Calculated properties

compound; space group; system; measured; functional; remark; result
HgZn2Te3(100) surface; I-4m2, tetragonal; slab thickness = 6.6 Å; -; HSE06; -; surface energy 0.2 J/m2
elemental sulfur; P32, trigonal; substitutional Pt dopant (site 1 of 2), substituted fraction x = 1/27; undoped S (Fddd): band gap = 2.6 eV (300 K); DD-r2SCANH; -; "theoretical widest gap near the Fermi level 2.816 eV; theoretical gap between filled and empty levels 2.816 eV"
Pd3TlH; Pm-3m, cubic; Pb atom occupying a Tl lattice site, substituted fraction x = 1/7; -; PBEsol; doubtful: the average over energy may be far from the value at the Fermi level itself, and can even change the other way; density of states within about 0.4 eV of the Fermi level 0.134 states/eV per atom
Ru2Rh3Pt4; C2/m, monoclinic; -; -; BEEF-vdW; doubtful: it includes the strain energy of another functional's geometry; energy of formation 0.0 eV/atom
Sr6TaO8; Fm-3m; -; -; r²SCAN; -; lattice constant a 10.18 Å
Ni7GaP2; I4/mmm, tetragonal; neutral Ni vacancy (12-fold site), simulation box of 50 atoms; -; PBEsol; -; density of states within about 0.4 eV of the Fermi level 0.533 states/eV per atom
Sc2NiIn8; P4/mmm, tetragonal; neutral Sc vacancy, 33-atom supercell, referenced to the pure elements; -; r2SCAN+rVV10; -; defect formation energy 1.6 eV
RbKScSbTe4; P2/m, monoclinic; -; -; HSE06; -; volume 35 Å³/atom
Co3Cu2NiAl6; Pm, monoclinic; -; -; PBEsol; -; theoretical band gap 0.0 eV
LiMnCl3; R-3, rhombohedral; -; -; SCAN; doubtful; hole mass (harmonic mean over directions) 2.453 m_e
B19 WIr(001) surface; -; slab thickness = 4.8 Å; -; PET-OMat-S (machine-learned potential); -; surface energy 2.4 J/m2
ordered PbS0.2Se0.4Te0.4(010) surface; C2/m, monoclinic; slab thickness = 6.6 Å; -; HSE06; -; theoretical band gap 0.3 eV
magnesium germanium diphosphide; I-42d, tetragonal; Mo atom occupying a Ge lattice site, substituted fraction x = 1/10; -; HSE06; doubtful: it includes the strain energy of another functional's geometry; substitution energy 1.4 eV
TiMo2; I4/mmm; -; -; HSE06; doubtful: it includes the strain energy of another functional's geometry; energy of formation -0.1 eV/atom
ScIrCoB2; I-4m2, tetragonal; neutral Ir vacancy, 25-atom supercell, referenced to the pure elements; -; HSE06; doubtful: it includes the strain energy of another functional's geometry; defect formation energy 4.1 eV
silver tetracyanoborate; P-43m, cubic; -; -; HSE06; -; "theoretical widest gap near the Fermi level 6.073 eV; theoretical gap between filled and empty levels 6.073 eV"